r2SCAN+U predicts that Y<sub>2</sub>BiFeO<sub>7</sub> (Imma, orthorhombic) has an elastic constant (C44) of 71.0 GPa, an elastic constant (C55) of 95.9 GPa and an elastic constant (C66) of 100 GPa.
r2SCAN meta-GGA predicts that ScAl<sub>3</sub> (I4/mmm, tetragonal) has an elastic constant (C11) of 175 GPa, an elastic constant (C12) of 58.5 GPa, an elastic constant (C13) of 45.5 GPa, an elastic constant (C33) of 168 GPa, an elastic constant (C44) of 70.1 GPa and an elastic constant (C66) of 101 GPa.
r2SCAN+U gives Sr<sub>3</sub>LaFe<sub>2</sub>Ta<sub>2</sub>O<sub>12</sub> (P1, triclinic) an elastic constant (C24) of -2.7 GPa, an elastic constant (C25) of -9.1 GPa, an elastic constant (C26) of -7.4 GPa, an elastic constant (C34) of -13.3 GPa, an elastic constant (C35) of 7.1 GPa and an elastic constant (C36) of -8.3 GPa.
r2SCAN meta-GGA predicts that hexagonal close-packed Ir has an elastic constant (C11) of 651 GPa, an elastic constant (C12) of 217 GPa, an elastic constant (C13) of 254 GPa, an elastic constant (C33) of 634 GPa and an elastic constant (C44) of 94.6 GPa.
r2SCAN meta-GGA predicts that LaSc(PO<sub>4</sub>)<sub>2</sub> (P-3m1, trigonal) has an elastic constant (C11) of 215 GPa, an elastic constant (C12) of 105 GPa, an elastic constant (C13) of 67.6 GPa, an elastic constant (C33) of 183 GPa, an elastic constant (C44) of 59.2 GPa and an elastic constant (C14) of 28.1 GPa.
r2SCAN+rVV10 predicts that claudetite (As<sub>2</sub>O<sub>3</sub>) has an elastic constant (C11) of 81.6 GPa, an elastic constant (C12) of 4.3 GPa, an elastic constant (C13) of 5.3 GPa, an elastic constant (C22) of 38.3 GPa, an elastic constant (C23) of 16.0 GPa and an elastic constant (C33) of 35.4 GPa.
r2SCAN+U predicts that CoBO3 (P-1) has an elastic constant (C24) of -26.2 GPa, an elastic constant (C25) of 5.4 GPa, an elastic constant (C26) of 1.9 GPa, an elastic constant (C34) of -29.2 GPa, an elastic constant (C35) of -28.2 GPa and an elastic constant (C36) of 4.9 GPa.
r2SCAN meta-GGA predicts that Sc<sub>2</sub>Zr<sub>3</sub>Fe<sub>2</sub> (C2/m, monoclinic) has an elastic constant (C44) of 43.5 GPa, an elastic constant (C55) of 35.1 GPa, an elastic constant (C66) of 46.0 GPa, an elastic constant (C15) of -6.5 GPa, an elastic constant (C25) of 0.9 GPa and an elastic constant (C35) of 0.0 GPa.
r2SCAN+rVV10 gives Cu(OH)Cl (P21/c) an elastic constant (C11) of 63.4 GPa, an elastic constant (C12) of 32.9 GPa, an elastic constant (C13) of 42.0 GPa, an elastic constant (C22) of 98.4 GPa, an elastic constant (C23) of 41.8 GPa and an elastic constant (C33) of 81.2 GPa.
r2SCAN meta-GGA predicts that Ta<sub>6</sub>S (P-1, triclinic) has an elastic constant (C11) of 287 GPa, an elastic constant (C12) of 166 GPa, an elastic constant (C13) of 137 GPa, an elastic constant (C22) of 335 GPa, an elastic constant (C23) of 153 GPa and an elastic constant (C33) of 343 GPa.
r2SCAN meta-GGA gives Cs<sub>2</sub>KFe(CN)<sub>6</sub> (P2<sub>1</sub>/c, monoclinic) an elastic constant (C11) of 22.0 GPa, an elastic constant (C12) of 17.5 GPa, an elastic constant (C13) of 11.1 GPa, an elastic constant (C22) of 28.9 GPa, an elastic constant (C23) of 10.5 GPa and an elastic constant (C33) of 25.4 GPa.
r2SCAN+U gives MnInF4 (P-1) an elastic constant (C44) of 33.0 GPa, an elastic constant (C55) of 27.9 GPa, an elastic constant (C66) of 35.6 GPa, an elastic constant (C14) of -11.0 GPa, an elastic constant (C15) of 10.0 GPa and an elastic constant (C16) of 22.2 GPa.
r2SCAN+U predicts that Ba2Co(BO3)2 (C2/m) has an elastic constant (C46) of 11.7 GPa.
r2SCAN meta-GGA gives ScIr4Al3 (P4/mmm) an elastic constant (C11) of 385 GPa, an elastic constant (C12) of 124 GPa, an elastic constant (C13) of 186 GPa, an elastic constant (C33) of 306 GPa, an elastic constant (C44) of 130 GPa and an elastic constant (C66) of 114 GPa.
r2SCAN meta-GGA predicts that ScHfAu<sub>4</sub> (P4/mmm, tetragonal) has an elastic constant (C11) of 189 GPa, an elastic constant (C12) of 145 GPa, an elastic constant (C13) of 106 GPa, an elastic constant (C33) of 292 GPa, an elastic constant (C44) of 67.7 GPa and an elastic constant (C66) of 104 GPa.
r2SCAN meta-GGA predicts that Ba<sub>6</sub>Cu<sub>11</sub>F<sub>34</sub> (P-1, triclinic) has an elastic constant (C24) of 10.1 GPa, an elastic constant (C25) of 3.9 GPa, an elastic constant (C26) of -0.6 GPa, an elastic constant (C34) of 1.6 GPa, an elastic constant (C35) of 10.3 GPa and an elastic constant (C36) of 2.9 GPa.
r2SCAN meta-GGA predicts that NiIrP (F-43m) has an elastic constant (C11) of 343 GPa, an elastic constant (C12) of 205 GPa and an elastic constant (C44) of 68.4 GPa.
r2SCAN meta-GGA predicts that NiRu<sub>3</sub>As<sub>6</sub>P<sub>2</sub> (P2/m, monoclinic) has an elastic constant (C44) of 76.2 GPa, an elastic constant (C55) of 136 GPa, an elastic constant (C66) of 131 GPa, an elastic constant (C15) of 1.1 GPa, an elastic constant (C25) of -2.8 GPa and an elastic constant (C35) of -9.5 GPa.
r2SCAN meta-GGA gives La2Au3Zn4Al (P-4m2) an elastic constant (C11) of 116 GPa, an elastic constant (C12) of 69.1 GPa, an elastic constant (C13) of 84.5 GPa, an elastic constant (C33) of 119 GPa, an elastic constant (C44) of 35.1 GPa and an elastic constant (C66) of 12.9 GPa.
r2SCAN meta-GGA gives LaAu<sub>2</sub>O<sub>4</sub> (C2/c, monoclinic) an elastic constant (C44) of 34.8 GPa, an elastic constant (C55) of 40.2 GPa, an elastic constant (C66) of 46.5 GPa, an elastic constant (C15) of -22.9 GPa, an elastic constant (C25) of 5.1 GPa and an elastic constant (C35) of 11.7 GPa.
r2SCAN meta-GGA gives YTi2TaO8 (C2/m) an elastic constant (C11) of 254 GPa, an elastic constant (C12) of 50.2 GPa, an elastic constant (C13) of 4.3 GPa, an elastic constant (C22) of 410 GPa, an elastic constant (C23) of 180 GPa and an elastic constant (C33) of 331 GPa.
r2SCAN meta-GGA gives marcasite-type NiSb<sub>2</sub> an elastic constant (C11) of 132 GPa, an elastic constant (C12) of 61.7 GPa, an elastic constant (C13) of 88.8 GPa, an elastic constant (C22) of 203 GPa, an elastic constant (C23) of 41.9 GPa and an elastic constant (C33) of 147 GPa.
r2SCAN+rVV10 predicts that Sb2S (P-3m1) has an elastic constant (C11) of 95.9 GPa, an elastic constant (C12) of 35.5 GPa, an elastic constant (C13) of 25.4 GPa, an elastic constant (C33) of 28.9 GPa, an elastic constant (C44) of 26.6 GPa and an elastic constant (C14) of -13.9 GPa.
r2SCAN meta-GGA gives CaLa<sub>3</sub>Au<sub>4</sub> (I4/mmm, tetragonal) an elastic constant (C11) of 90.8 GPa, an elastic constant (C12) of 58.4 GPa, an elastic constant (C13) of 53.6 GPa, an elastic constant (C33) of 97.6 GPa, an elastic constant (C44) of 13.4 GPa and an elastic constant (C66) of 22.2 GPa.